Relaxed structures from a DFT study of interstitial H near the interface of SiO2 on Ge(001)

They can include metastable forms and reference structures, such as a clean host or a free molecule. Learned potentials proposed many of the starting structures, and made any amorphous part.

A periodic cell (Ge96H5O71Si30, charge -1), relaxed in r2SCAN:
202
Lattice="11.3532 0 0 0 11.3532 0 -0.0758 -0.4005 28.642" pbc="T T T"
O 11.332 5.688 0.364
O 5.646 11.214 0.367
Ge 9.817 10.121 0.649
Ge 6.943 6.86 0.799
Ge 10.269 4.37 0.896
Ge 3.65 3.687 1.03
Ge 6.694 1.113 1.064
Ge 1.998 1.85 1.095
Ge 1.132 6.785 1.144
Ge 4.512 10.046 1.055
Ge 11.171 8.583 2.144
Ge 8.41 5.446 2.161
Ge 0.041 2.713 2.299
Ge 5.668 8.339 2.314
Ge 8.45 11.291 2.293
Ge 5.467 2.743 2.364
Ge 2.715 5.461 2.416
Ge 2.859 11.303 2.37
Ge 9.797 7.032 3.55
Ge 1.333 9.845 3.638
Ge 9.857 1.37 3.709
Ge 7.058 4.067 3.697
Ge 4.195 6.942 3.699
Ge 7.098 9.787 3.726
Ge 4.228 1.282 3.882
Ge 1.319 4.109 3.859
Ge 11.257 5.677 5.04
Ge 5.634 5.525 5.089
Ge 2.77 8.418 5.068
Ge 8.474 8.358 5.138
Ge 11.281 11.244 5.082
Ge 2.765 2.694 5.247
Ge 8.612 2.892 5.228
Ge 5.696 11.215 5.192
Ge 7.135 1.343 6.512
Ge 1.365 7.016 6.506
Ge 6.999 6.963 6.531
Ge 4.198 9.801 6.529
Ge 9.895 9.805 6.536
Ge 1.341 1.233 6.578
Ge 4.229 4.136 6.575
Ge 10.166 4.491 6.865
H 11.126 5.396 7.859
Ge 2.767 5.556 7.94
Ge 5.589 8.371 7.94
Ge 8.455 11.215 7.946
Ge 5.644 2.681 7.959
Ge 11.316 2.652 7.986
Ge 8.36 5.607 8.029
Ge 11.295 8.392 7.974
Ge 2.776 11.191 7.968
Ge 4.197 1.273 9.378
Ge 9.872 1.271 9.368
Ge 1.368 4.113 9.382
Ge 7.012 4.119 9.411
Ge 4.19 6.955 9.372
Ge 9.846 6.989 9.416
Ge 1.347 9.809 9.408
Ge 7.014 9.793 9.355
Ge 11.282 -0.092 10.812
Ge 2.793 2.695 10.808
Ge 8.468 2.689 10.784
Ge 5.595 5.541 10.814
Ge 11.294 5.538 10.791
Ge 2.791 8.386 10.785
Ge 8.427 8.425 10.819
Ge 5.606 11.197 10.788
Ge 7.048 1.256 12.187
Ge 4.216 4.092 12.229
Ge 9.898 4.081 12.209
Ge 1.375 6.98 12.183
Ge 7.002 6.985 12.231
Ge 4.188 9.794 12.24
Ge 9.818 9.892 12.209
Ge 1.361 1.293 12.259
Ge 11.296 8.489 13.501
Ge 5.661 2.648 13.611
Ge 2.796 5.533 13.59
Ge 8.447 5.51 13.556
Ge 2.748 -0.167 13.676
Ge 8.405 -0.103 13.714
Ge 11.293 2.688 13.71
Ge 5.569 8.378 13.7
Ge 9.921 6.987 14.808
Ge 4.187 1.272 15.039
Ge 7.088 4.067 15.005
Ge 1.336 4.218 15.066
Ge 4.132 6.952 15.108
Ge 1.341 9.755 15.112
Ge 6.973 9.791 15.143
Ge 9.848 1.281 15.173
Ge 0.373 6.183 16.207
Ge 3.048 3.012 16.294
Ge 5.489 5.306 16.332
Ge 8.697 8.463 16.264
Ge 8.8 3.073 16.445
Ge 2.229 7.852 16.362
Ge 5.534 -0.11 16.531
Ge 11.014 10.912 16.508
H 9.877 4.142 16.619
O 4.225 4.198 16.906
O 9.952 9.545 16.852
O 6.639 0.986 17.381
O 2.443 2.333 17.833
O 6.464 5.685 17.787
O 10.851 6.061 17.767
O 8.267 7.662 17.775
H 2.514 8.181 17.825
O 4.591 10.445 17.838
O 8.373 2.72 18.144
O 5.696 8.094 18.133
O 11.293 -0.012 18.222
Si 6.934 7.086 18.456
Si 7.042 1.941 18.623
O 1.261 4.511 18.734
Si 5.163 9.39 18.932
O 5.869 2.978 18.987
Si 2.211 3.271 19.122
Si 0.141 5.585 19.166
O 8.943 10.595 19.339
Si 10.548 10.734 19.53
O 3.557 3.928 19.697
O 6.401 10.001 19.749
O 0.817 6.864 19.899
O 11.055 9.243 19.897
O 7.273 1.108 19.984
O 4.046 8.896 19.974
Si 5.075 3.739 20.144
O 10.388 4.895 20.106
O 7.263 7.02 20.063
Si 7.63 10.908 20.217
O 1.582 2.41 20.338
O 5.599 5.214 20.46
O 10.846 0.362 20.783
Si 0.494 8.181 20.781
O 9.547 2.62 21.218
Si 6.879 5.876 21.155
Si 9.57 4.236 21.323
O 8.064 4.79 21.278
O 1.856 8.88 21.319
Si 3.397 8.399 21.358
O 3.371 6.772 21.474
O 5.141 2.973 21.573
O 1.67 4.549 21.838
O 7.872 10.639 21.785
Si 10.441 1.445 21.902
Si 1.613 2.902 21.885
O 11.057 7.673 22.109
Si 2.669 5.69 22.467
O 0.364 2.169 22.578
O 4.19 9.075 22.598
O 2.891 2.424 22.733
O 10.306 4.607 22.723
O 6.474 6.378 22.652
Si 4.26 3.267 22.901
O 9.668 0.676 23.099
O 3.872 4.829 23.144
Si 8.18 0.063 23.17
O 7.171 1.306 23.388
O 1.772 6.577 23.483
O 4.863 0.139 23.558
Si 0.366 7.399 23.571
Si 4.347 10.005 23.916
O 8.326 5.355 24.136
Si 5.797 1.272 24.233
O 5.089 2.718 24.152
Si 9.91 5.145 24.191
Si 7.051 6.317 24.178
O 0.622 8.837 24.244
O 7.957 10.368 24.375
O 10.689 6.535 24.457
O 7.525 7.806 24.553
O 2.898 10.186 24.59
O 5.48 9.384 24.904
Si 7.081 9.241 25.136
Si 1.629 9.501 25.306
O 10.219 4.122 25.406
O 6.121 5.717 25.382
O 6.094 0.999 25.805
O 8.298 2.43 26.062
O 2.216 8.324 26.248
O 0.799 10.581 26.188
Si 9.201 3.676 26.592
H 9.65 7.97 26.619
O 7.487 9.287 26.708
Si 6.88 2.046 26.767
O 6.011 3.432 26.841
Si 6.531 4.973 26.792
O 8.163 4.905 26.921
Si 8.649 8.517 27.562
Si 2.44 8.354 27.846
Si 0.801 10.86 27.792
O 9.944 3.23 27.943
O 1.67 0.84 28.063
O 5.93 5.751 28.084
O 7.214 1.457 28.213
H 3.909 3.635 28.23
O 3.942 8.809 28.204
O 2.063 6.91 28.42
O 10.725 -0.324 28.521
O 8.066 7.376 28.523
O 1.45 9.508 28.465

A periodic cell (Ge96H5O71Si30, charge -1), relaxed in r2SCAN:
202
Lattice="11.3532 0 0 0 11.3532 0 -0.0758 -0.4005 28.642" pbc="T T T"
O 11.333 5.691 0.375
O 5.664 11.173 0.364
Ge 9.816 10.136 0.623
Ge 6.926 6.858 0.817
Ge 10.254 4.386 0.903
Ge 3.594 3.697 1.01
Ge 6.678 1.106 1.051
Ge 1.97 1.85 1.091
Ge 1.122 6.806 1.149
Ge 4.502 10.036 1.057
Ge 11.159 8.617 2.122
Ge 8.425 5.477 2.182
Ge 0.036 2.733 2.308
Ge 5.427 2.754 2.301
Ge 5.637 8.325 2.334
Ge 8.431 11.271 2.276
Ge 2.694 5.465 2.427
Ge 2.853 11.307 2.368
Ge 7.008 4.072 3.637
Ge 9.852 7.061 3.554
Ge 1.334 9.837 3.637
Ge 9.912 1.292 3.668
Ge 4.183 6.919 3.733
Ge 7.094 9.77 3.729
Ge 4.235 1.29 3.86
Ge 1.325 4.096 3.892
Ge 8.453 2.672 5.07
Ge 5.668 5.533 5.117
Ge 11.243 5.64 5.084
Ge 8.475 8.34 5.135
Ge 2.741 8.393 5.078
Ge 11.312 11.228 5.114
Ge 2.788 2.687 5.247
Ge 5.664 11.188 5.168
Ge 9.076 4.883 5.829
Ge 1.34 6.986 6.547
Ge 4.163 9.798 6.532
Ge 9.889 9.793 6.535
Ge 1.373 1.242 6.6
Ge 7.076 1.279 6.56
Ge 4.235 4.144 6.575
Ge 7.032 6.966 6.583
H 10.569 3.555 7.097
Ge 5.576 8.404 7.929
Ge 0.041 2.65 8.037
Ge 5.648 2.708 7.981
Ge 2.786 5.561 7.961
Ge 8.438 5.577 8.044
Ge 11.295 8.396 7.994
Ge 2.785 11.196 7.98
Ge 8.481 11.21 7.968
Ge 4.215 1.274 9.387
Ge 9.89 1.289 9.378
Ge 1.411 4.126 9.421
Ge 7.051 4.127 9.427
Ge 4.203 6.981 9.38
Ge 9.882 6.971 9.441
Ge 1.36 9.811 9.418
Ge 7.017 9.793 9.36
Ge 11.289 -0.09 10.813
Ge 2.812 2.689 10.831
Ge 8.481 2.685 10.801
Ge -0.027 5.537 10.825
Ge 5.609 5.548 10.808
Ge 2.803 8.392 10.799
Ge 8.432 8.41 10.815
Ge 5.627 11.201 10.804
Ge 7.064 1.256 12.205
Ge 4.234 4.105 12.234
Ge 9.911 4.077 12.222
Ge 1.399 6.988 12.207
Ge 7.012 6.979 12.238
Ge 9.827 9.883 12.203
Ge 1.366 1.291 12.269
Ge 4.203 9.799 12.251
Ge 11.304 8.491 13.511
Ge 5.675 2.656 13.618
Ge 2.815 5.536 13.608
Ge 8.46 5.509 13.563
Ge 2.761 -0.164 13.683
Ge 8.42 -0.112 13.722
Ge 11.305 2.687 13.725
Ge 5.584 8.379 13.708
Ge 9.932 6.987 14.816
Ge 4.2 1.277 15.042
Ge 7.101 4.07 15.015
Ge 1.351 4.216 15.077
Ge 4.15 6.957 15.123
Ge 1.353 9.757 15.119
Ge 9.86 1.276 15.182
Ge 6.989 9.788 15.153
Ge 0.384 6.181 16.212
Ge 3.063 3.012 16.305
Ge 5.504 5.308 16.344
Ge 8.711 8.46 16.278
Ge 2.24 7.853 16.37
Ge 5.547 -0.11 16.532
Ge 8.81 3.07 16.451
Ge 11.027 10.911 16.517
H 9.891 4.134 16.624
O 4.237 4.202 16.914
O 9.974 9.537 16.859
O 6.649 0.986 17.385
O 2.458 2.33 17.841
O 6.483 5.685 17.797
O 10.856 6.053 17.769
O 8.283 7.664 17.791
H 2.52 8.186 17.834
O 4.602 10.44 17.834
O 8.378 2.724 18.149
O 5.712 8.092 18.139
O -0.048 -0.013 18.23
Si 6.949 7.085 18.468
Si 7.047 1.943 18.628
O 1.257 4.497 18.74
Si 5.172 9.389 18.932
O 5.869 2.975 18.988
Si 2.219 3.268 19.129
Si 0.144 5.58 19.17
O 8.948 10.599 19.335
Si 10.554 10.732 19.534
O 3.561 3.939 19.697
O 6.406 10.004 19.753
O 0.826 6.861 19.893
O 11.054 9.238 19.898
O 7.279 1.11 19.989
O 4.049 8.893 19.967
Si 5.078 3.74 20.145
O 10.39 4.901 20.116
O 7.273 7.018 20.076
Si 7.637 10.91 20.217
O 1.599 2.403 20.348
O 5.609 5.212 20.46
O 10.853 0.357 20.789
Si 0.498 8.177 20.777
O 9.559 2.618 21.219
Si 6.885 5.87 21.164
Si 9.576 4.233 21.332
O 8.068 4.782 21.288
O 1.859 8.879 21.313
Si 3.401 8.399 21.353
O 3.375 6.772 21.473
O 5.139 2.972 21.572
O 1.675 4.547 21.841
O 7.886 10.636 21.783
Si 10.449 1.442 21.906
Si 1.621 2.9 21.894
O 11.063 7.663 22.105
Si 2.675 5.69 22.467
O 0.373 2.165 22.582
O 4.194 9.081 22.588
O 2.897 2.427 22.748
O 10.31 4.601 22.733
O 6.474 6.365 22.661
Si 4.267 3.271 22.905
O 9.675 0.675 23.104
O 3.879 4.833 23.145
Si 8.188 0.061 23.169
O 7.179 1.305 23.381
O 4.867 0.147 23.549
O 1.778 6.577 23.484
Si 0.371 7.398 23.568
Si 4.348 10.013 23.906
O 8.333 5.358 24.146
Si 5.806 1.274 24.226
O 5.104 2.724 24.151
Si 9.916 5.146 24.199
Si 7.051 6.311 24.188
O 0.624 8.841 24.233
O 7.959 10.364 24.371
O 10.696 6.536 24.458
O 7.514 7.804 24.555
O 2.897 10.194 24.576
O 5.476 9.391 24.897
Si 7.076 9.243 25.132
Si 1.63 9.508 25.294
O 10.226 4.129 25.419
O 6.124 5.707 25.392
O 6.103 0.998 25.796
O 8.305 2.436 26.063
O 2.216 8.333 26.239
O 0.799 10.591 26.168
Si 9.206 3.679 26.602
H 9.614 7.936 26.627
O 7.475 9.292 26.703
Si 6.889 2.039 26.765
Si 6.532 4.966 26.804
O 6.018 3.423 26.857
O 8.165 4.907 26.934
Si 8.628 8.518 27.566
Si 2.429 8.359 27.839
Si 0.792 10.871 27.773
O 9.945 3.232 27.954
O 1.66 0.85 28.053
O 5.927 5.743 28.094
O 7.228 1.426 28.2
H 3.828 3.657 28.207
O 3.931 8.804 28.207
O 2.045 6.915 28.411
O 1.44 9.52 28.448
O 10.712 -0.304 28.489
O 8.029 7.412 28.556

A periodic cell (Ge96H5O71Si30, charge -1), relaxed in r2SCAN:
202
Lattice="11.3532 0 0 0 11.3532 0 -0.0758 -0.4005 28.642" pbc="T T T"
O 11.329 5.692 0.343
O 5.632 11.218 0.348
Ge 9.816 10.123 0.634
Ge 6.931 6.868 0.791
Ge 10.262 4.38 0.88
Ge 6.687 1.113 1.038
Ge 3.627 3.69 1.023
Ge 4.501 10.05 1.04
Ge 1.986 1.85 1.086
Ge 1.126 6.792 1.123
Ge 11.172 8.591 2.125
Ge 8.422 5.474 2.151
Ge 0.044 2.745 2.29
Ge 5.446 2.732 2.334
Ge 5.652 8.342 2.305
Ge 8.431 11.281 2.269
Ge 2.701 5.47 2.41
Ge 2.846 11.302 2.358
Ge 9.805 7.061 3.549
Ge 9.879 1.343 3.65
Ge 6.993 4.119 3.635
Ge 1.324 9.842 3.63
Ge 4.182 6.943 3.696
Ge 7.087 9.787 3.712
Ge 4.214 1.284 3.866
Ge 1.304 4.135 3.87
Ge 8.416 2.732 5.057
Ge 5.624 5.546 5.112
Ge 11.205 5.676 5.059
Ge 2.751 8.402 5.063
Ge 8.472 8.378 5.132
Ge 11.286 11.255 5.074
Ge 2.761 2.709 5.224
Ge 5.658 11.184 5.164
Ge 9.746 4.275 6.417
Ge 1.36 1.24 6.537
Ge 7.06 1.295 6.538
Ge 1.331 7.009 6.517
Ge 7.039 6.961 6.54
Ge 4.217 9.743 6.536
Ge 9.897 9.817 6.529
Ge 4.214 4.14 6.574
H 10.717 3.398 7.234
Ge 2.77 5.586 7.938
Ge 5.627 8.351 7.945
Ge 2.794 11.178 7.923
Ge 8.459 11.222 7.947
Ge 5.625 2.697 7.977
Ge 8.423 5.573 7.979
Ge 11.305 8.418 7.984
Ge 0.657 2.013 8.698
Ge 4.166 1.278 9.377
Ge 9.815 1.299 9.379
Ge 7.024 4.142 9.398
Ge 1.385 4.205 9.412
Ge 4.196 6.975 9.379
Ge 9.856 6.995 9.397
Ge 7.018 9.8 9.359
Ge 1.347 9.853 9.412
Ge 5.608 -0.137 10.783
Ge 11.235 -0.087 10.813
Ge 2.793 2.73 10.818
Ge 8.44 2.711 10.793
Ge 5.598 5.549 10.807
Ge 11.292 5.585 10.809
Ge 2.785 8.408 10.778
Ge 8.423 8.414 10.81
Ge 1.354 1.294 12.241
Ge 7.054 1.251 12.2
Ge 4.255 4.079 12.25
Ge 9.905 4.085 12.203
Ge 1.397 6.994 12.2
Ge 7.004 6.98 12.227
Ge 4.192 9.806 12.237
Ge 9.836 9.852 12.228
Ge 11.31 8.473 13.531
Ge 5.692 2.646 13.64
Ge 2.822 5.531 13.59
Ge 8.456 5.508 13.556
Ge 2.748 -0.155 13.673
Ge 8.41 -0.128 13.711
Ge 11.302 2.686 13.708
Ge 5.571 8.382 13.695
Ge 9.929 6.974 14.822
Ge 4.194 1.275 15.04
Ge 7.115 4.066 15.025
Ge 1.345 4.221 15.059
Ge 4.139 6.957 15.113
Ge 1.355 9.758 15.121
Ge 6.972 9.79 15.146
Ge 9.851 1.274 15.162
Ge 0.38 6.176 16.216
Ge 3.055 3.014 16.29
Ge 5.498 5.306 16.333
Ge 8.702 8.463 16.264
Ge 2.236 7.853 16.373
Ge 5.534 -0.11 16.534
Ge 8.824 3.062 16.457
Ge 11.02 10.914 16.503
H 9.92 4.108 16.645
O 9.956 9.548 16.849
O 4.232 4.201 16.906
O 6.642 0.981 17.389
O 2.448 2.333 17.829
O 6.469 5.689 17.791
O 10.852 6.052 17.776
O 8.271 7.669 17.779
H 2.522 8.186 17.836
O 4.591 10.448 17.844
O 5.698 8.096 18.134
O 11.287 -0.004 18.22
O 8.389 2.705 18.154
Si 6.938 7.09 18.456
Si 7.05 1.936 18.628
O 1.272 4.511 18.739
Si 5.163 9.391 18.934
O 5.883 2.98 18.989
Si 2.217 3.267 19.119
Si 0.146 5.58 19.171
O 8.941 10.588 19.34
Si 10.546 10.735 19.524
O 3.564 3.919 19.699
O 6.399 9.998 19.757
O 0.82 6.861 19.902
O 11.062 9.246 19.886
O 7.274 1.103 19.992
O 4.044 8.894 19.974
Si 5.083 3.739 20.143
O 10.397 4.887 20.113
O 7.266 7.024 20.065
Si 7.63 10.903 20.22
O 1.583 2.406 20.335
O 5.602 5.216 20.459
O 10.842 0.36 20.782
Si 0.493 8.183 20.775
O 9.544 2.619 21.227
Si 6.881 5.878 21.153
Si 9.572 4.234 21.327
O 8.067 4.794 21.28
O 1.853 8.878 21.321
Si 3.394 8.397 21.356
O 3.37 6.771 21.472
O 5.15 2.978 21.575
O 1.668 4.546 21.835
O 7.877 10.632 21.788
Si 10.442 1.443 21.902
Si 1.614 2.899 21.88
O 11.049 7.677 22.102
Si 2.666 5.689 22.463
O 0.367 2.166 22.575
O 4.186 9.072 22.598
O 2.895 2.423 22.727
O 10.305 4.608 22.728
O 6.474 6.379 22.651
Si 4.261 3.271 22.897
O 9.671 0.674 23.102
O 3.868 4.831 23.144
Si 8.183 0.062 23.168
O 7.174 1.307 23.381
O 4.864 0.143 23.543
O 1.765 6.578 23.476
Si 0.362 7.405 23.561
Si 4.343 10.012 23.908
O 5.09 2.72 24.149
O 8.325 5.362 24.143
Si 5.797 1.274 24.22
Si 9.91 5.154 24.191
Si 7.047 6.32 24.177
O 0.62 8.847 24.228
O 7.955 10.372 24.377
O 10.685 6.546 24.454
O 7.512 7.81 24.557
O 2.894 10.203 24.581
O 5.472 9.396 24.904
Si 7.072 9.248 25.133
Si 1.624 9.513 25.29
O 10.22 4.136 25.41
O 6.115 5.716 25.38
O 6.092 0.999 25.793
O 8.294 2.441 26.045
O 2.211 8.336 26.231
O 0.79 10.589 26.173
Si 9.196 3.682 26.585
H 9.639 7.971 26.612
O 7.476 9.294 26.707
Si 6.878 2.047 26.751
O 6.007 3.431 26.841
Si 6.525 4.973 26.788
O 8.156 4.908 26.924
Si 8.639 8.521 27.554
Si 2.433 8.362 27.828
Si 0.792 10.868 27.777
O 9.932 3.227 27.938
O 1.656 0.851 28.051
O 5.922 5.75 28.082
O 7.223 1.45 28.193
H 3.891 3.638 28.225
O 3.935 8.811 28.191
O 2.055 6.916 28.398
O 1.444 9.516 28.449
O 10.718 -0.316 28.509
O 8.056 7.384 28.52

A periodic cell (Ge96H5O71Si30, charge +1), relaxed in r2SCAN:
202
Lattice="11.3532 0 0 0 11.3532 0 -0.0758 -0.4005 28.642" pbc="T T T"
O 11.347 5.705 0.363
O 5.651 11.222 0.366
Ge 9.83 10.15 0.584
Ge 6.939 6.872 0.795
Ge 10.278 4.384 0.863
Ge 6.704 1.122 1.038
Ge 3.657 3.701 1.022
Ge 4.515 10.048 1.03
Ge 2.019 1.852 1.079
Ge 1.146 6.811 1.124
Ge 8.442 5.466 2.142
Ge 11.194 8.637 2.085
Ge 0.05 2.732 2.265
Ge 5.655 8.337 2.304
Ge 8.442 11.266 2.258
Ge 5.467 2.738 2.35
Ge 2.724 5.478 2.408
Ge 2.871 11.304 2.355
Ge 9.811 7.109 3.489
Ge 9.912 1.308 3.642
Ge 1.342 9.854 3.628
Ge 7.023 4.128 3.652
Ge 4.202 6.943 3.707
Ge 7.1 9.768 3.713
Ge 1.354 4.076 3.845
Ge 4.233 1.278 3.873
Ge 0.106 5.86 4.88
Ge 8.405 2.654 5.05
Ge 5.639 5.541 5.12
Ge 2.781 8.427 5.064
Ge 8.491 8.363 5.138
Ge 11.304 11.241 5.1
Ge 5.667 11.172 5.17
Ge 2.791 2.689 5.258
H 10.334 5.123 5.855
Ge 7.042 6.955 6.544
Ge 4.192 9.789 6.549
Ge 9.9 9.807 6.537
Ge 1.344 1.259 6.585
Ge 7.055 1.258 6.577
Ge 4.236 4.138 6.585
Ge 1.405 7.054 6.576
Ge 9.615 3.922 6.753
Ge 5.628 2.692 7.995
Ge 11.314 2.688 8.007
Ge 2.789 5.554 7.968
Ge 5.611 8.363 7.952
Ge 11.287 8.409 7.999
Ge 2.768 11.197 7.984
Ge 8.478 11.201 7.976
Ge 8.37 5.559 8.067
Ge 4.191 1.263 9.399
Ge 9.869 1.283 9.397
Ge 1.366 4.143 9.409
Ge 4.201 6.968 9.396
Ge 9.874 6.961 9.426
Ge 1.354 9.812 9.434
Ge 7.019 9.786 9.374
Ge 6.997 4.105 9.468
Ge 11.282 -0.093 10.829
Ge 2.775 2.683 10.82
Ge 8.461 2.68 10.823
Ge 5.581 5.542 10.846
Ge 11.301 5.541 10.839
Ge 2.798 8.392 10.807
Ge 8.423 8.394 10.821
Ge 5.609 11.191 10.81
Ge 7.041 1.244 12.216
Ge 4.195 4.089 12.244
Ge 9.895 4.074 12.236
Ge 1.388 6.989 12.214
Ge 9.818 9.872 12.21
Ge 1.351 1.289 12.284
Ge 7.001 6.973 12.256
Ge 4.193 9.794 12.265
Ge 11.299 8.492 13.523
Ge 5.647 2.643 13.625
Ge 2.794 5.531 13.618
Ge 8.447 5.504 13.579
Ge 2.75 -0.166 13.694
Ge 8.404 -0.122 13.726
Ge 11.291 2.687 13.737
Ge 5.574 8.378 13.722
Ge 9.92 6.986 14.821
Ge 7.078 4.061 15.016
Ge 4.182 1.271 15.059
Ge 1.334 4.216 15.09
Ge 4.136 6.952 15.129
Ge 1.342 9.761 15.133
Ge 9.84 1.273 15.184
Ge 6.975 9.788 15.167
Ge 0.37 6.182 16.222
Ge 3.043 3.007 16.32
Ge 5.489 5.304 16.349
Ge 8.7 8.458 16.283
Ge 2.229 7.852 16.378
Ge 5.534 -0.11 16.548
Ge 8.789 3.067 16.455
Ge 11.014 10.918 16.526
H 9.869 4.137 16.607
O 9.977 9.528 16.837
O 4.218 4.203 16.907
O 6.637 0.998 17.373
O 2.436 2.324 17.845
O 6.482 5.683 17.781
O 10.841 6.05 17.765
O 8.28 7.657 17.786
H 2.522 8.185 17.838
O 4.589 10.433 17.833
O 8.365 2.721 18.146
O 5.707 8.091 18.119
O 11.283 0.005 18.226
Si 6.94 7.084 18.464
Si 7.032 1.942 18.633
O 1.249 4.499 18.726
Si 5.167 9.379 18.933
O 5.858 2.977 18.989
Si 2.2 3.266 19.137
Si 0.133 5.576 19.171
O 8.944 10.595 19.342
Si 10.548 10.738 19.541
O 3.549 3.929 19.692
O 6.405 9.996 19.741
O 0.812 6.86 19.887
O 11.066 9.245 19.873
O 7.265 1.102 19.985
O 4.047 8.875 19.962
Si 5.064 3.742 20.149
O 10.376 4.889 20.101
O 7.264 7.018 20.067
Si 7.629 10.904 20.222
O 1.576 2.407 20.353
O 5.594 5.219 20.443
O 10.851 0.358 20.794
Si 0.494 8.182 20.768
O 9.545 2.612 21.222
Si 6.873 5.868 21.151
Si 9.562 4.227 21.321
O 8.054 4.778 21.276
O 1.856 8.878 21.307
Si 3.395 8.393 21.353
O 3.368 6.769 21.479
O 5.133 2.987 21.581
O 1.666 4.55 21.844
O 7.865 10.637 21.791
Si 10.442 1.443 21.912
Si 1.609 2.902 21.901
O 11.049 7.68 22.093
Si 2.661 5.693 22.475
O 0.359 2.171 22.592
O 6.464 6.366 22.649
O 4.19 9.083 22.584
O 2.889 2.427 22.748
O 10.299 4.612 22.717
Si 4.254 3.277 22.913
O 9.668 0.669 23.106
Si 8.179 0.062 23.173
O 3.862 4.837 23.162
O 7.175 1.308 23.397
O 1.758 6.586 23.483
O 4.863 0.146 23.559
Si 0.353 7.409 23.556
Si 4.343 10.011 23.901
O 8.317 5.343 24.147
Si 5.796 1.279 24.23
O 5.093 2.727 24.16
Si 9.906 5.156 24.179
Si 7.045 6.31 24.169
O 0.604 8.849 24.235
O 10.668 6.554 24.445
O 7.953 10.368 24.383
O 7.519 7.8 24.543
O 2.894 10.191 24.579
O 5.469 9.383 24.898
Si 7.068 9.234 25.116
Si 1.622 9.511 25.281
O 10.227 4.146 25.407
O 6.119 5.719 25.386
O 6.092 1.011 25.81
O 8.297 2.454 26.058
O 2.202 8.334 26.236
O 0.8 10.592 26.18
Si 9.204 3.697 26.576
H 9.623 7.892 26.62
O 7.469 9.258 26.701
Si 6.882 2.058 26.758
Si 6.537 4.983 26.787
O 6.016 3.444 26.874
O 8.169 4.923 26.943
Si 8.636 8.5 27.537
Si 2.447 8.372 27.822
Si 0.82 10.878 27.773
O 9.952 3.238 27.931
O 1.696 0.857 28.053
O 5.942 5.778 28.082
O 7.238 1.464 28.207
H 3.933 3.658 28.231
O 3.952 8.825 28.182
O 2.094 6.927 28.422
O 10.756 -0.28 28.531
O 1.463 9.525 28.462
O 8.08 7.449 28.619
